Calculations on interstitial iron atom at a 90° Shockley partial dislocation in Si [Fd-3m, no. 227] (Burgers vector 1/6⟨112⟩, line along ⟨110⟩, glide plane (111), core structure: glide set, with the double-period reconstruction, one defect per 15.4 Å of line) with DFT (r2SCAN) yield a nearest-neighbor distance of Fe in bulk, q = +1 of 2.41 Å, a q_Löwdin(Fe), bulk, defect charge +1 of 0.77 e and a Hirshfeld-projected atomic moment of iron in the bulk for defect charge +1 of 2.46 μ_B.